First-principles data

| formula | symmetry | case | functional | remark | result |
|---|---|---|---|---|---|
| Re/MgO(100) (single adatom, bare surface) | - | - | transition-state theory on PBEsol with r2SCAN+rVV10's prefactor | the same calculation in r2SCAN+rVV10 missed its lab check on barriers; assumes that the spin changes freely along the path | per-path rate constant for hopping in the lowest-barrier direction at 25 °C 15 s⁻¹; per-path rate constant for hopping in the lowest-barrier direction at 100 °C 2900 s⁻¹; per-path rate constant for hopping in the lowest-barrier direction at 250 °C 1.2e+06 s⁻¹; per-path rate constant for hopping in the lowest-barrier direction at 400 °C 3.2e+07 s⁻¹ |
| alpha-cristobalite SiO2 (101) surface carrying 4.9 × 10¹⁴ single silanols/cm² | - | band of the rock of CH3 bonded to Si (mixed with the antisymmetric Si-C stretch of CH3 bonded to Si; the 2nd highest in wavenumber of 3 such; 2 modes per cell) at the reacting site before the step O-SiMe3* + AlMe2(OiPr) → O-AlMe(OiPr)* + SiMe4 (earlier: SiMe3(NMe2) binds at O-H and loses NMe2 as HNMe2), 1.6 nm² cell | rev-vdW-DF2 | not checked against measurements | IR band intensity per simulation cell (electric field along the surface normal) 0.2 km/mol |
| monoclinic ZrO2 | P21/c | C on O's site next to Ti on Zr's site, charge +1, spin 1/2, on the O site with 3 Zr at a mean 2.09 Å, about C1 symmetry, nucleus: Zr with 7 O at 2.03 to 2.38 Å, 3.16 Å from the atom with the most spin | r2SCAN on HSE06 geometries | not checked against measurements; this charge is never the stable one | ⁹¹Zr quadrupole coupling constant C_Q -41.5 MHz |
| MeOH adsorbed on Si(100)-(2×1), with one Br on each dimer atom | - | coverage 0.85 per nm², intact | rev-vdW-DF2//r2SCAN+rVV10 | not checked against measurements | electronic adsorption energy ΔE_ads, exothermic negative -0.22 eV |
| ZrSiO4 | I41/amd | Fe on Si's site | r²SCAN | - | nearest-neighbor Fe-O distance (charge state +2) 1.64 Å; magnitude of the Fe displacement from its lattice site for defect charge +2 0.00 Å; nearest-neighbor Fe-O distance (charge state +1) 1.69 Å; magnitude of the Fe displacement from its lattice site for defect charge +1 0.00 Å; nearest-neighbor Fe-O distance (charge state 0) 1.75 Å; magnitude of the Fe displacement from its lattice site for defect charge 0 0.00 Å |
| alpha-Al2O3 | R-3c | Ge on Al's site next to Zn on Al's site, charge -1, spin 1/2, about C3 symmetry, nucleus: Zn with 6 O at 1.93 to 2.22 Å, part of the defect, 2.8 Å from the atom with the most spin | r2SCAN on HSE06 geometries | this charge is never the stable one | quadrupole coupling constant of ⁶⁷Zn 20.6 MHz; ∫(ρ↑ − ρ↓) dV over the atom's Voronoi cell -0.001 electrons |
| aluminum antimonide | F-43m, #216 | knocked-on aluminum atom, bonded to 4 Sb, 144-atom cell at 0 K, kicked along [-1 0.15 0.55], 46° from pointing at a bonded neighbour, on a line that passes 1.2 Å from the Sb atom 5.0 Å ahead, one trajectory after a recoil of 20.6 eV | RPBE on r2SCAN geometries | not checked against measurements | stored energy E_stored of the displacement damage after structural relaxation 3.88 eV |
| clean monoclinic HfO2(-111) surface | - | band of the symmetric C-H stretch of CH3 bonded to N (the higher in wavenumber of 2 such; 2 modes per cell) at the reacting site after the step SiMe2(NMe2)2 → SiMe2(NMe2)* + NMe2*, 1.3 nm² cell | r2SCAN+rVV10 | not checked against measurements; the product may have lower forms | IR band intensity per simulation cell (electric field along the surface normal) 31 km/mol |
| H abstraction from (CH3)2NNH2* to give CH3N(CH2)NH2* and H* on Ru(0001) bearing 1.3 PhEt per nm² | - | 1.59 nm² cell, PhEt: ethylbenzene | harmonic transition-state theory on optB88-vdW//rev-vdW-DF2 | the same calculation in rev-vdW-DF2 missed its lab check on clean surfaces' barriers; any barrier to entering the layer is left out; may be too fast, as any rise to the separated fragments isn't counted | log10 of the reactive sticking coefficient at 300 °C, neglecting site blocking by the layer -0.1 |
| gaseous Ca(allyl) | - | name: (allyl)calcium | G0W0@ωB97X-D3(BJ)//ωB97X-D3(BJ) | not checked against measurements | BE of occupied level 1 (levels counted from the highest, degeneracies grouped) 5.6 eV; BE of occupied level 2 (levels counted from the highest, degeneracies grouped) 7.6 eV; BE of occupied level 3 (levels counted from the highest, degeneracies grouped) 11.3 eV; BE of occupied level 4 (levels counted from the highest, degeneracies grouped) 12.6 eV; BE of occupied level 5 (levels counted from the highest, degeneracies grouped) 13.1 eV; BE of occupied level 6 (levels counted from the highest, degeneracies grouped) 14.5 eV |
| wurtzite aluminum nitride | P63mc, #186 | complex of Ca replacing Al and Zr replacing Al, charge +1, spin 1/2, about C1 symmetry, nucleus: N with 4 Al at 1.85 to 1.90 Å, 2.76 Å from the atom with the most spin | HSE06 | - | ¹⁴N principal hyperfine coupling constant (smallest in magnitude) 0.58 MHz; intermediate-magnitude principal value of the ¹⁴N hyperfine tensor 0.59 MHz; principal ¹⁴N hyperfine coupling constant of largest magnitude 12.0 MHz; core contribution to A_iso(¹⁴N) -3.67 MHz |
| HZO | Pc, #7 | complex of La replacing Zr and Ta replacing Hf, polar orthorhombic phase, Hf and Zr in alternate (001) planes, charge -1, spin 1/2, about C1 symmetry, nucleus: O with 1 Hf at 2.07 Å, 2 Zr at 2.19 to 2.20 Å and 1 Ta at 2.30 Å, 2.3 Å from the atom with the most spin | PBEsol on HSE06 geometries | - | Fermi contact hyperfine coupling a_iso of ¹⁷O 0.87 MHz; anisotropic part b of the ¹⁷O hyperfine interaction (A∥ = a_iso + 2b) -3.23 MHz; ∫(ρ↑ − ρ↓) dV over the atom's Voronoi cell 0.036 electrons |
| Ta5N6 | P63/mcm, #193 | Si replacing Ta, the lowest of the inequivalent sites | optB86b-vdW on r2SCAN geometries | not checked against measurements | defect formation energy of dissolved Si, chemical potentials fixed by bulk Si and bulk Ta 1.93 eV |
| In-Zn-O in the amorphous phase (In:Zn at. ratio 1:5) | - | O atom (neighbours Zn at 1.90 Å (which has 3 O), Zn at 1.94 Å (4 O), Zn at 1.98 Å (4 O), Zn at 2.03 Å (4 O); 3.02 Å from the defect) at an O vacancy (charge 0; the missing O was bonded to 1 In and 3 Zn; nearest metals In at 2.1 Å, Zn at 2.2 Å, Zn at 2.5 Å, Zn at 2.7 Å and Zn at 3.1 Å), 1 eV broadening, energy scale calibrated to ZnO's measured peak | LAK with a full core hole on r2SCAN geometries | such values missed their lab check; a learned potential made the glass; it may ionize in a larger cell | O K-edge onset energy (σ = 0.25 Mb) 531.88 eV; O K-edge XAS centroid (528–548 eV) 538.65 eV; photon energy of the 1st of 2 absorption maxima at the oxygen K edge 533.3 eV; hν at the 2nd of 2 O K-edge absorption maxima 537.6 eV |
| amorphous indium gallium zinc oxide with an atomic ratio of In:Ga:Zn = 1:4:1 | - | Zn atom (bonded to 4 O; 2.41 Å from the defect) at interstitial H (charge +1; as a hydroxyl; nearest metals Ga at 2.2 Å, Zn at 2.4 Å, Ga at 2.7 Å, In at 2.8 Å and In at 2.9 Å) | HSE06 on r2SCAN geometries | such values missed their lab check; a learned potential made the glass | QCC C_Q for Zn-67 -20.4 MHz |
| zircon-type hafnium silicate | - | complex of P replacing Si and Ti replacing Hf, charge -2, spin 1/2, about C1 symmetry, nucleus: Si with 4 O at 1.62 to 1.63 Å, 3.46 Å from the atom with the most spin | PBEsol on HSE06 geometries | - | ∫(ρ↑ − ρ↓) dV over the atom's Voronoi cell 0.002 electrons |
| Al(CH3)F2 adsorbed on the Al/Ru-terminated RuAl(110) surface | - | - | r2SCAN+rVV10//rev-vdW-DF2 | the same calculation in rev-vdW-DF2 missed its lab check; the slab's lower magnetic state isn't used | adsorbate binding energy (negative = attractive) -2.01 eV; formation energy (reference phases: Al(s), CH4(g), HF(g), H2(g)) -4.03 eV |
| zero-bias MIM junction of FE ZrO2(111) (Pca2_1) with Ru(0001) on both sides | - | 6 cation planes thick, hcp Ru strained to fit the film, abrupt single-domain model, polarization counted from cubic fluorite, with 1/2 O removed for each outermost cation at its top interface | PBEsol with a finer k-mesh on r2SCAN+rVV10 geometries | not checked against measurements | [E(P↑) − E(P↓)]/A -0.11 J m⁻² |
| Ga2O3 (amorphous) | - | O atom (of a hydroxyl; neighbours Ga at 1.85 Å (which has 5 O), Ga at 2.01 Å (6 O); H at 1.003 Å; 1.0 Å from the defect) at interstitial H (charge -1; as a hydroxyl; nearest metals Ga at 2.4 Å, Ga at 2.5 Å, Ga at 2.7 Å, Ga at 3.3 Å and Ga at 3.3 Å) | r2SCAN ΔSCF | a learned potential made the glass; metals trap two of the electrons; includes a lasting rearrangement of the glass; without the cell's charged background, about 0.2 eV higher per unit of positive charge | O 1s chemical shift in binding energy, referenced to the average of all O sites in the defect-free film 0.40 eV |
| SiH3(NMe2) adsorbed on bare Ge(111), with adatoms and rest atoms (2×2) | - | coverage 0.60 per nm², intact | HSE06-D3//r2SCAN+rVV10 | the same calculation in r2SCAN+rVV10 missed its lab check | electronic adsorption energy ΔE_ads, exothermic negative -0.76 eV |
| O-site vacancy in 5:1 Ga:Zn amorphous oxide (cation atomic ratio) | - | mean over samples | HISS + transition-state theory with r2SCAN prefactors | a learned potential made the glass; not checked against measurements | base-10 logarithm of the defect diffusivity in cm²/s at 100 °C in the +2 charge state -25.5; base-10 logarithm of the defect diffusivity in cm²/s at 200 °C in the +2 charge state -20.3; base-10 logarithm of the defect diffusivity in cm²/s at 300 °C in the +2 charge state -16.9; base-10 logarithm of the defect diffusivity in cm²/s at 400 °C in the +2 charge state -14.5 |
| In-Zn-O in the amorphous phase (In:Zn at. ratio 5:1) | - | O atom (bonded to 4 In; 2.87 Å from the defect) at an O vacancy (charge 0; the missing O was bonded to 3 In; nearest metals In at 1.5 Å, In at 1.9 Å, In at 2.7 Å, In at 2.8 Å and Zn at 2.9 Å) | LAK on r2SCAN geometries | such values missed their lab check; a learned potential made the glass | electric quadrupole coupling constant C_Q of the O-17 nucleus 2.09 MHz |
| clean anatase TiO2(101) | - | surface Ti atom (bonded to 5 O, and to F of the adsorbate; 0.8 Å below the adsorbate-free surface's top heavy atom) beside intact adsorbed BF3, coverage 0.86 per nm² | r2SCAN+rVV10 | - | Ti-O bond length (min) 1.84 Å; maximum Ti–O bond length 2.00 Å; Ti(surface)-F(adsorbate) bond distance 2.03 Å |
| amorphous In-Ga oxide (In:Ga = 2:1) | - | O atom (bonded to 3 In and 1 Ga; 3.82 Å from the defect) at an O vacancy (charge 0; the missing O was bonded to 1 In and 2 Ga; nearest metals Ga at 1.7 Å, Ga at 2.0 Å, In at 2.4 Å, In at 2.9 Å and Ga at 3.7 Å) | r²SCAN | such values missed their lab check; a learned potential made the glass; it may ionize in a larger cell | electric quadrupole coupling constant C_Q of the O-17 nucleus 2.47 MHz; η (EFG) 0.75 |